[transition-state theory on HSE06-D3(BJ)//r2SCAN+rVV10] Ge(100)-(2×1), with one H on each dimer atom, reaction Ge-H* + GaMe3 → Ge-GaMe2* + CH4 (ligand exchange on a hydrogen-ended surface), 1.28 nm² cell (remark: not checked against measurements): log₁₀ of the rate of crossing the barrier from the gas, per free site, in s⁻¹, at p = 1 Torr and T = 100 °C = -4.6, log₁₀ of the rate of crossing the barrier from the gas, per free site, in s⁻¹, at p = 1 Torr and T = 200 °C = -3.6, log₁₀ of the rate of crossing the barrier from the gas, per free site, in s⁻¹, at p = 1 Torr and T = 300 °C = -2.9, log₁₀ of the rate of crossing the barrier from the gas, per free site, in s⁻¹, at p = 1 Torr and T = 400 °C = -2.4, log₁₀ of the first-order rate constant for reaction from the adsorbed state, in s⁻¹, at 100 °C = 0.1, log₁₀ of the first-order rate constant for reaction from the adsorbed state, in s⁻¹, at 200 °C = 2.8
[DD-RSH-CAM] rhombohedral Sb₂Te₃ (space group R-3m), Nb dopant on a Sb site: shortest Nb–Te bond length, q = +1 = 2.82 Å, off-center displacement of Nb (charge state +1) = 0.20 Å, shortest Nb–Te bond length, q = 0 = 2.84 Å, off-center displacement of Nb (charge state 0) = 0.18 Å
[r2SCAN+rVV10] a free-standing (101) film of 6 cation layers cut from tetragonal (P42/nmc) ZrO2, indexed on a 3.6 × 3.6 × 5.2 Å cell, with 2 H2O taken up on each face, doped with 2 Y for Zr and 1 O vacancy per 45 Å² cell, dopants in the middle layers (remark: not checked against measurements): average effective coordination number of Y = 7.5, ⟨d_bond⟩ of Y = 2.334 Å, average Bader effective charge of Y = 2.26 e, smallest yttrium–yttrium spacing = 3.59 Å, distance from the O vacancy to the nearest Y atom = 4.04 Å, average change in bond vectors far from the dopants = 0.06 Å
[B3LYP-D4/C-PCM] first transition state in the aqueous cleavage of the Si-O bond of Si(OH)2-O in the ring Si(OH)2O(SiH2O)2 (a cluster model of strained SiO2) by H2F3⁻, 3 further explicit waters, etchant at 1 mol/L, associative path; at this point: Si-F forms and H transfer: Si–O distance to the leaving group = 1.646 Å, magnitude of the imaginary frequency ν‡ = 159 cm-1, Si-F distance (forming bond) = 2.286 Å, angle of the bond being formed to the leaving-group bond = 82 deg
[transition-state theory with Eckart tunneling on ωB97M-V//ωB97X-D3(BJ)] the gas-phase protolysis Ga(CH3)3 + CH3CH(CH3)OH → Ga(CH3CH(CH3)O)(CH3)2 + CH4 (remark: this method missed its lab check on rates): high-pressure-limit log₁₀(reaction efficiency per collision) at 100 °C = -9.9, high-pressure-limit log₁₀(reaction efficiency per collision) at 200 °C = -9.2, high-pressure-limit log₁₀(reaction efficiency per collision) at 300 °C = -8.6, high-pressure-limit log₁₀(reaction efficiency per collision) at 400 °C = -8.2
[r2SCAN+rVV10//rev-vdW-DF2] dissociation of adsorbed SiH₃CH₃ into adsorbed CH₃ and SiH₃ on Si-terminated TaSi₂(10-12) with 15.7 preadsorbed F atoms per nm², 1.53 nm² cell (remark: the same calculation in rev-vdW-DF2 missed its lab check on clean surfaces' barriers; the layer has a lower arrangement that the search missed; the barrier may be too high, as the path starts above the reactants' lowest state; the surface itself rearranges; counts from the reactant's rearranged layer; the top may be too high, as its layer is in a higher form than the reactant's; the search may have missed a lower arrangement of the layer; may include a further rebuilding of the surface): apparent activation barrier, referenced to the gas-phase reactant = 1.16 eV
[DD-PBE0 on HSE06 geometries] HfO₄Si (space group I4₁/amd), P dopant on a Si site complexed with a Ti dopant on a Hf site, charge -1, spin 1, about Cs symmetry, nucleus: Si with 4 O at 1.60 to 1.63 Å, 3.51 Å from the atom with the most spin (remark: the isotropic part lacks core polarization): isotropic part of the ²⁹Si hyperfine tensor = -4.30 MHz, axial component b of the ²⁹Si hyperfine tensor (A∥ = a + 2b) = -0.38 MHz
[PBEsol on r2SCAN geometries] MoC (space group P-6m2), interstitial Re (remark: not checked against measurements; it pushes an atom of Mo off its site): heat of solution of Re from bulk rhenium = 9.01 eV
[HSE06 on r2SCAN geometries] amorphous In-Ga-Zn oxide (In:Ga:Zn = 2:3:1), In atom (bonded to 4 O at 2.01 to 2.10 Å), defect-free, quenched sample 4 (remark: such values missed their lab check, which had only other elements; a learned potential made the glass): indium-115 quadrupolar coupling C_Q = -337 MHz
[PBEsol on HSE06 geometries] 2H-AlN, B dopant on an Al site complexed with a Be dopant on an Al site, charge 0, spin 1/2, about C1 symmetry, nucleus: N with 1 B at 1.60 Å and 2 Al at 1.95 to 1.96 Å, with the most spin: isotropic hyperfine parameter A_iso of ¹⁴N = 19.9 MHz, ¹⁴N anisotropic hyperfine constant b (A∥ = a + 2b) = 31.7 MHz, ¹⁴N quadrupole coupling constant e²qQ/h = 4.18 MHz, atomic spin population (Voronoi partitioning) = 0.679 electrons
[LAK on r2SCAN geometries] 4H-SiC (space group P6₃mc) with 1.56% of the Si atoms replaced by Se (7.6×10²⁰ cm⁻³), periodic array of neutral dopants, site beside 4 C (quasi-cubic), at the undoped r2SCAN lattice, site symmetry 3m, no spin-orbit coupling (remark: not checked against measurements; another form is close in energy, and other methods may prefer it): CB velocity ratio (doped/undoped, corrected for zone folding, at the E_F expected for 1 e⁻ per dopant) = 0.78, unfolded CB spectral weight at E_F assuming 1 e⁻ per dopant = 76 %, Se-projected weight of the conduction band at the E_F expected for one electron per dopant = 17 %, conduction-band character from the original atom on the dopant site before substitution, at the one-electron-per-dopant Fermi level = 1.0 %
[r²SCAN] amorphous In-Ga-Zn oxide (In:Ga:Zn = 5:1:6), Ga atom (neighbours O at 1.82, 1.87 and 1.92 Å; H at 1.62 Å; nearest metal In at 2.96 Å; 1.62 Å from the defect) at an O vacancy holding one H (charge +1; as H on metal; the missing O was bonded to 3 In and 1 Ga; nearest metals Ga at 1.7 Å, In at 2.4 Å, In at 2.4 Å, In at 2.8 Å and Zn at 3.5 Å) (remark: not checked against measurements; a learned potential made the glass; without the cell's charged background, about 0.2 eV higher per unit of positive charge; with the core hole its sign may differ): Ga 1s BE shift (initial state only) vs. mean Ga BE of the defect-free film = 0.08 eV, initial-state chemical shift of the Ga 1s XPS binding energy from the same atom's defect-free value = 0.32 eV
[HSE06 on r2SCAN geometries] amorphous-phase Ga₂O₃, Ga atom (bonded to 5 O; 3.66 Å from the defect) at an O vacancy (charge 0; the missing O was bonded to 3 Ga; nearest metals Ga at 1.4 Å, Ga at 1.7 Å, Ga at 2.3 Å, Ga at 3.0 Å and Ga at 3.6 Å) (remark: such values missed their lab check; a learned potential made the glass): ⁷¹Ga NMR quadrupolar coupling parameter C_Q = 20.5 MHz
[r2SCAN on HSE06 geometries] monoclinic HfO2 (space group P21/c), Lu on Hf's site next to Ti on Hf's site, charge +1, spin 1, about C1 symmetry: total spin-up minus spin-down population of the Hf atoms = -0.07 electrons, total spin-up minus spin-down population of the Lu atoms = 0.01 electrons, total spin-up minus spin-down population of the O atoms = 2.10 electrons, total spin-up minus spin-down population of the Ti atoms = -0.04 electrons
[RPBE//r2SCAN+rVV10] hydroxylated α-cristobalite SiO₂(101) (single silanols, 4.9 OH/nm²), reaction La-O-H* + ZrCl4 → La-O-ZrCl3* + HCl (next cycle's ligand exchange; following O-H* + LaCp3 → O-La(C5H5)2* + CpH and then O-La(C5H5)2* + H2O → O-La(C5H5)(OH)* + CpH and then O-La(C5H5)(OH)* + H2O → O-La(OH)2* + CpH; the grafted La is bonded to two O and two OH of the surface), 1.63 nm² cell (remark: r2SCAN+rVV10 missed its lab check on barriers; a lower path may exist; the starting surface has a lower form): E(TS) − E(adsorbed reactants) = 0.90 eV, ΔE_TS (vs. separated reactants) = -0.17 eV, reverse activation barrier from an intermediate = 0.29 eV, overall barrier E_b (biggest climb from any state to a downstream state, up to and including desorption) = 0.90 eV
[LDA on r2SCAN+rVV10 geometries] capacitor at V = 0 (film: wurtzite Al₀.₆₇Sc₀.₃₃N (0001), both electrodes: TiN (111) with Ti termination), 8 cation planes thick, ordered alloy with zigzag chains of the rarer cation, rock-salt TiN strained to fit the film, single domain, with Ga in place of all the outermost cations at its top interface, polarized toward the top interface (remark: not checked against measurements; the electrode is strained by up to 5.6%; an interface reacted): normal component of the electric field within the film (negative if directed against the polarisation) = 0.2 MV/cm